Calculated properties

trirutile Fe2TeO6, (100) face, 3 O termination above Fe2Te
functional: r2SCAN+U
surface energy γ: 1.23 J/m²

L12 MnZn3 (Pm-3m), (111) face, MnZn3 termination above MnZn3
functional: r2SCAN meta-GGA
surface energy γ: 1.09 J/m²

rock-salt SrS, (210) face, a half-occupied layer of SrS termination above SrS
functional: r2SCAN+rVV10
surface energy γ: 0.88 J/m²

wurtzite CdSe (P6_3mc), (10-10) face, CdSe termination above CdSe
functional: r2SCAN+rVV10
surface energy γ: 0.43 J/m²

ordered Ta0.5Nb2.5C2 (C2/m), (20-1) face, a half-occupied layer of Nb termination above 2 C
functional: r2SCAN meta-GGA
surface energy γ: 3.24 J/m²

Ca2V2O7 (C2/m), (010) face, Ca termination above 2 O
functional: r2SCAN meta-GGA
surface energy γ: 0.72 J/m²

β-V2O(PO4) (I4_1/amd), (110) face, a half-occupied layer of OP termination above V2O4
functional: r2SCAN meta-GGA
surface energy γ: 1.53 J/m²

La2TiO5 (Pnma), (001) face, O termination above La
functional: r2SCAN meta-GGA
surface energy γ: 1.25 J/m²

LaPdSb (P6_3/mmc), (10-12) face, PdSb termination above 2 La
functional: r2SCAN+rVV10
surface energy γ: 1.04 J/m²

Rb2CoCl4 (Pnma), (001) surface, ending in Rb over 2 Cl, pattern: 1 of 2 that end so
functional: r2SCAN+U+rVV10
surface energy γ: 0.18 J/m²

LaPt2Sn2 (P21/m), (100) surface, ending in Sn over PtSn
functional: r2SCAN meta-GGA
surface energy γ: 0.95 J/m²

Ba2Sn3O8 (C2/m), (31-1) surface, ending in O over O and Sn
functional: r2SCAN meta-GGA
surface energy γ: 0.73 J/m²